First-principles data

| Compound | Symmetry | Case | Functional | Remark | Result |
|---|---|---|---|---|---|
| zinc(II) oxide (ZnO) | - | P-on-Zn substitution, q = +3, defect density 1×10²⁰ cm⁻³, without phonon-carrier scattering | PBEsol (partly with r²SCAN force constants) + T-matrix and Boltzmann transport | the same calculation in r2SCAN missed its lab check on dopants that give free carriers; the defect's scattering is probably a little low; the longest shear waves are probably too slow | mean phonon-defect scattering rate (0.5 THz) 0.081 ns⁻¹; mean phonon-defect scattering rate (1 THz) 1.1 ns⁻¹ |
| aluminum nitride (AlN) | - | Ce-on-Al substitution, q = +1, defect density 1×10²⁰ cm⁻³, without phonon-carrier scattering | HSE06 (partly with r²SCAN force constants) + T-matrix and Boltzmann transport | the same calculation in r2SCAN missed its lab check on dopants that give free carriers; the defect's scattering is probably a little low | mean phonon-defect scattering rate (2 THz) 18 ns⁻¹; mean phonon-defect scattering rate (3 THz) 730 ns⁻¹; mean phonon-defect scattering rate (4 THz) 110 ns⁻¹; mean phonon-defect scattering rate (6 THz) 78 ns⁻¹; mean phonon-defect scattering rate (8 THz) 110 ns⁻¹; mean phonon-defect scattering rate (12 THz) 93 ns⁻¹ |
| 3C-silicon carbide | - | Cu at an interstitial site, q = +1, defect density 1×10²⁰ cm⁻³, without phonon-carrier scattering | PBEsol (partly with r²SCAN force constants) + T-matrix and Boltzmann transport | the same calculation in r2SCAN missed its lab check on dopants that give free carriers; the defect's scattering is probably a little low | mean phonon-defect scattering rate (2 THz) 0.68 ns⁻¹; mean phonon-defect scattering rate (3 THz) 6.6 ns⁻¹; mean phonon-defect scattering rate (4 THz) 89 ns⁻¹; mean phonon-defect scattering rate (6 THz) 110 ns⁻¹; mean phonon-defect scattering rate (8 THz) 77 ns⁻¹; mean phonon-defect scattering rate (12 THz) 65 ns⁻¹ |
| cubic diamond (carbon) | - | Au substitutional, charge state -1, 2 unpaired electrons, free-carrier scattering neglected, defect concentration 1 × 10²⁰ cm⁻³ | HSE06 (partly with r²SCAN force constants) + T-matrix and Boltzmann transport | the same calculation in r2SCAN missed its lab check on dopants that give free carriers; leaves out scattering by the defect's spin or reorientation; rough, as its spin state depends on the k-points | mean phonon-defect scattering rate (4 THz) 100 ns⁻¹; mean phonon-defect scattering rate (6 THz) 100 ns⁻¹; mean phonon-defect scattering rate (8 THz) 77 ns⁻¹; mean phonon-defect scattering rate (12 THz) 210 ns⁻¹; mean phonon-defect scattering rate (16 THz) 170 ns⁻¹; mean phonon-defect scattering rate (24 THz) 130 ns⁻¹ |
| rhombohedral indium gallium zinc oxide (ZnInGaO4) | R3m | vanadium-on-Ga substitution, ordered model, q = +2, n_def = 1×10²⁰ cm⁻³, without phonon-carrier scattering | HSE06 (partly with r²SCAN force constants) + T-matrix and Boltzmann transport | the same calculation in r2SCAN missed its lab check on dopants that give free carriers; the defect's scattering is probably a little low; the real, disordered material conducts heat much less well | mean phonon-defect scattering rate (0.5 THz) 0.013 ns⁻¹; mean phonon-defect scattering rate (1 THz) 0.18 ns⁻¹; mean phonon-defect scattering rate (1.5 THz) 0.78 ns⁻¹; mean phonon-defect scattering rate (2 THz) 2.5 ns⁻¹; mean phonon-defect scattering rate (3 THz) 34 ns⁻¹; mean phonon-defect scattering rate (4 THz) 42 ns⁻¹ |
| gallium(III) nitride (GaN) | - | Rh-on-Ga substitution, q = +2, defect density 1×10²⁰ cm⁻³, without phonon-carrier scattering | PBEsol (partly with r²SCAN force constants) + T-matrix and Boltzmann transport | the same calculation in r2SCAN missed its lab check on dopants that give free carriers; the defect's scattering is probably a little low; from a small supercell, whose images affect the defect strongly | mean phonon-defect scattering rate (1 THz) 0.037 ns⁻¹; mean phonon-defect scattering rate (1.5 THz) 0.24 ns⁻¹; mean phonon-defect scattering rate (2 THz) 1.1 ns⁻¹; mean phonon-defect scattering rate (3 THz) 39 ns⁻¹; mean phonon-defect scattering rate (4 THz) 68 ns⁻¹; mean phonon-defect scattering rate (6 THz) 53 ns⁻¹ |
| AlSb | F-43m | N on Sb's site, neutral, 1e20 defects/cm³ | HSE06 (partly with r²SCAN force constants) + T-matrix and Boltzmann transport | the same calculation in r2SCAN missed its lab check | mean phonon-defect scattering rate (0.5 THz) 0.056 ns⁻¹; mean phonon-defect scattering rate (1 THz) 1.1 ns⁻¹; mean phonon-defect scattering rate (1.5 THz) 9.4 ns⁻¹; mean phonon-defect scattering rate (2 THz) 42 ns⁻¹; mean phonon-defect scattering rate (3 THz) 130 ns⁻¹ |
| β-Ga2O3 | C2/m | P on Ga's site, tetrahedral Ga site, charge +2, no free-carrier scattering, 1e20 defects/cm³ | HSE06 (partly with r²SCAN force constants) + T-matrix and Boltzmann transport | the same calculation in r2SCAN missed its lab check on dopants that give free carriers; the defect's scattering is probably a little low; the longest shear waves are probably too slow | mean phonon-defect scattering rate (1 THz) 0.62 ns⁻¹ |
| zinc-blende Ge0.5Si0.5 | F-43m | N-on-Ge substitution, ordered model, charge state 0, 1 unpaired spin, off-center N after relaxation, defect density 1e20 cm^-3 | PBEsol (partly with r²SCAN force constants) + T-matrix and Boltzmann transport | the same calculation in r2SCAN missed its lab check; leaves out scattering by the defect's spin or reorientation; from a small supercell, whose images affect the defect strongly; the real, disordered material conducts heat much less well | mean phonon-defect scattering rate (0.5 THz) 0.055 ns⁻¹; mean phonon-defect scattering rate (1 THz) 1.0 ns⁻¹; mean phonon-defect scattering rate (1.5 THz) 7.2 ns⁻¹; mean phonon-defect scattering rate (2 THz) 54 ns⁻¹; mean phonon-defect scattering rate (3 THz) 95 ns⁻¹; mean phonon-defect scattering rate (4 THz) 97 ns⁻¹ |
| cubic aluminium phosphide | - | H-on-P substitution, uncharged, H shifted off its lattice site, akin to an interstitial next to a vacancy, 1E20 defects per cm³ | PBEsol (partly with r²SCAN force constants) + T-matrix and Boltzmann transport | the same calculation in r2SCAN missed its lab check | mean phonon-defect scattering rate (1 THz) 1.0 ns⁻¹; mean phonon-defect scattering rate (1.5 THz) 9.3 ns⁻¹; mean phonon-defect scattering rate (2 THz) 100 ns⁻¹; mean phonon-defect scattering rate (3 THz) 86 ns⁻¹; mean phonon-defect scattering rate (4 THz) 89 ns⁻¹; mean phonon-defect scattering rate (6 THz) 110 ns⁻¹ |
| germanium (Ge) | - | Li substitutional, charge state -1, 2 unpaired electrons, free-carrier scattering neglected, defect concentration 1 × 10²⁰ cm⁻³ | PBEsol (partly with r²SCAN force constants) + T-matrix and Boltzmann transport | the same calculation in r2SCAN missed its lab check on dopants that give free carriers; leaves out scattering by the defect's spin or reorientation; rough, as its electronic state depends on the k-points; the host's gap nearly or wholly closes in this functional; rough, as an atom is too loosely held to be harmonic | mean phonon-defect scattering rate (0.5 THz) 0.55 ns⁻¹; mean phonon-defect scattering rate (1 THz) 26 ns⁻¹; mean phonon-defect scattering rate (1.5 THz) 170 ns⁻¹; mean phonon-defect scattering rate (2 THz) 94 ns⁻¹; mean phonon-defect scattering rate (3 THz) 87 ns⁻¹; mean phonon-defect scattering rate (4 THz) 140 ns⁻¹ |
| silicon (Si) | - | Mg at an interstitial site, q = +2, defect density 1×10²⁰ cm⁻³, without phonon-carrier scattering | HSE06 (partly with r²SCAN force constants) + T-matrix and Boltzmann transport | the same calculation in r2SCAN missed its lab check on dopants that give free carriers | mean phonon-defect scattering rate (1 THz) 0.032 ns⁻¹; mean phonon-defect scattering rate (1.5 THz) 0.18 ns⁻¹; mean phonon-defect scattering rate (2 THz) 0.67 ns⁻¹; mean phonon-defect scattering rate (3 THz) 5.7 ns⁻¹; mean phonon-defect scattering rate (4 THz) 39 ns⁻¹; mean phonon-defect scattering rate (6 THz) 83 ns⁻¹ |
| corundum (aluminium oxide) | - | Co-on-Al substitution, charge state -1, 3 unpaired electrons, free-carrier scattering neglected, defect concentration 1 × 10²⁰ cm⁻³ | HSE06 (partly with r²SCAN force constants) + T-matrix and Boltzmann transport | the same calculation in r2SCAN missed its lab check on dopants that give free carriers; the defect's scattering is probably a little low; leaves out scattering by the defect's spin or reorientation | mean phonon-defect scattering rate (2 THz) 0.26 ns⁻¹; mean phonon-defect scattering rate (3 THz) 1.7 ns⁻¹; mean phonon-defect scattering rate (4 THz) 9.6 ns⁻¹; mean phonon-defect scattering rate (6 THz) 130 ns⁻¹; mean phonon-defect scattering rate (8 THz) 96 ns⁻¹; mean phonon-defect scattering rate (12 THz) 100 ns⁻¹ |
| cubic BAs | F-43m | F on As's site, charge +1, 1 unpaired electron, F relaxed off the site, no free-carrier scattering, 1e20 defects/cm³ | PBEsol (partly with r²SCAN force constants) + T-matrix and Boltzmann transport | the same calculation in r2SCAN missed its lab check on dopants that give free carriers; leaves out scattering by the defect's spin or reorientation; from a small supercell, whose images affect the defect strongly | mean phonon-defect scattering rate (1.5 THz) 2.3 ns⁻¹; mean phonon-defect scattering rate (2 THz) 8.9 ns⁻¹; mean phonon-defect scattering rate (3 THz) 110 ns⁻¹; mean phonon-defect scattering rate (4 THz) 140 ns⁻¹; mean phonon-defect scattering rate (6 THz) 100 ns⁻¹; mean phonon-defect scattering rate (8 THz) 91 ns⁻¹ |
| indium(III) phosphide (InP) | - | Al-on-In substitution, with 1 × 10²⁰ cm⁻³ of charge-neutral defects | HSE06 (partly with r²SCAN force constants) + T-matrix and Boltzmann transport | the same calculation in r2SCAN missed its lab check | mean phonon-defect scattering rate (0.5 THz) 0.030 ns⁻¹; mean phonon-defect scattering rate (1 THz) 0.58 ns⁻¹; mean phonon-defect scattering rate (1.5 THz) 4.0 ns⁻¹; mean phonon-defect scattering rate (2 THz) 17 ns⁻¹; mean phonon-defect scattering rate (3 THz) 68 ns⁻¹ |
| indium(III) arsenide (InAs) | - | Ca-on-In substitution, q = -1, defect density 1×10²⁰ cm⁻³, without phonon-carrier scattering | HSE06 (partly with r²SCAN force constants) + T-matrix and Boltzmann transport | the same calculation in r2SCAN missed its lab check on dopants that give free carriers; the defect's scattering is probably a little low | mean phonon-defect scattering rate (0.5 THz) 0.32 ns⁻¹; mean phonon-defect scattering rate (1 THz) 13 ns⁻¹; mean phonon-defect scattering rate (1.5 THz) 79 ns⁻¹; mean phonon-defect scattering rate (2 THz) 32 ns⁻¹ |
| rutile SnO2 | P42/mnm | H on O's site, charge +1, no free-carrier scattering, 1e20 defects/cm³ | HSE06 (partly with r²SCAN force constants) + T-matrix and Boltzmann transport | the same calculation in r2SCAN missed its lab check on dopants that give free carriers; the defect's scattering is probably a little low | mean phonon-defect scattering rate (1.5 THz) 15 ns⁻¹; mean phonon-defect scattering rate (2 THz) 150 ns⁻¹; mean phonon-defect scattering rate (3 THz) 71 ns⁻¹; mean phonon-defect scattering rate (4 THz) 41 ns⁻¹; mean phonon-defect scattering rate (6 THz) 40 ns⁻¹; mean phonon-defect scattering rate (8 THz) 52 ns⁻¹ |
| gallium(III) arsenide (GaAs) | - | H at an interstitial site, q = -1, defect density 1×10²⁰ cm⁻³, without phonon-carrier scattering | r²SCAN + T-matrix and Boltzmann transport | this method missed its lab check on dopants that give free carriers; the defect's scattering is probably a little low | mean phonon-defect scattering rate (0.5 THz) 0.042 ns⁻¹; mean phonon-defect scattering rate (1 THz) 1.0 ns⁻¹; mean phonon-defect scattering rate (1.5 THz) 33 ns⁻¹; mean phonon-defect scattering rate (2 THz) 71 ns⁻¹; mean phonon-defect scattering rate (3 THz) 41 ns⁻¹; mean phonon-defect scattering rate (4 THz) 89 ns⁻¹ |
| magnesia (MgO) | - | Ag-on-Mg substitution, q = -1, defect density 1×10²⁰ cm⁻³, without phonon-carrier scattering | HSE06 (partly with r²SCAN force constants) + T-matrix and Boltzmann transport | the same calculation in r2SCAN missed its lab check on dopants that give free carriers; the defect's scattering is probably a little low | mean phonon-defect scattering rate (2 THz) 3.1 ns⁻¹; mean phonon-defect scattering rate (3 THz) 210 ns⁻¹; mean phonon-defect scattering rate (4 THz) 100 ns⁻¹; mean phonon-defect scattering rate (6 THz) 41 ns⁻¹; mean phonon-defect scattering rate (8 THz) 87 ns⁻¹; mean phonon-defect scattering rate (12 THz) 180 ns⁻¹ |
| gallium antimonide (GaSb) | - | C-on-Sb substitution, q = -1, defect density 1×10²⁰ cm⁻³, without phonon-carrier scattering | r²SCAN + T-matrix and Boltzmann transport | this method missed its lab check on dopants that give free carriers; the defect's scattering is probably a little low | mean phonon-defect scattering rate (0.5 THz) 0.062 ns⁻¹; mean phonon-defect scattering rate (1 THz) 1.4 ns⁻¹; mean phonon-defect scattering rate (1.5 THz) 21 ns⁻¹; mean phonon-defect scattering rate (2 THz) 99 ns⁻¹; mean phonon-defect scattering rate (3 THz) 150 ns⁻¹ |
| zinc-blende boron nitride | - | Ni at an interstitial site, charge state +2, 2 unpaired electrons, free-carrier scattering neglected, defect concentration 1 × 10²⁰ cm⁻³ | HSE06 (partly with r²SCAN force constants) + T-matrix and Boltzmann transport | the same calculation in r2SCAN missed its lab check on dopants that give free carriers; the defect's scattering is probably a little low; leaves out scattering by the defect's spin or reorientation | mean phonon-defect scattering rate (3 THz) 1.8 ns⁻¹; mean phonon-defect scattering rate (4 THz) 7.0 ns⁻¹; mean phonon-defect scattering rate (6 THz) 93 ns⁻¹; mean phonon-defect scattering rate (8 THz) 740 ns⁻¹; mean phonon-defect scattering rate (12 THz) 260 ns⁻¹; mean phonon-defect scattering rate (16 THz) 160 ns⁻¹ |
| zinc-blende GaP | F-43m | interstitial Mg, charge +2, no free-carrier scattering, 1e20 defects/cm³ | HSE06 (partly with r²SCAN force constants) + T-matrix and Boltzmann transport | the same calculation in r2SCAN missed its lab check on dopants that give free carriers; the defect's scattering is probably a little low | mean phonon-defect scattering rate (0.5 THz) 0.0033 ns⁻¹; mean phonon-defect scattering rate (1 THz) 0.073 ns⁻¹; mean phonon-defect scattering rate (1.5 THz) 0.61 ns⁻¹; mean phonon-defect scattering rate (2 THz) 3.8 ns⁻¹; mean phonon-defect scattering rate (3 THz) 60 ns⁻¹ |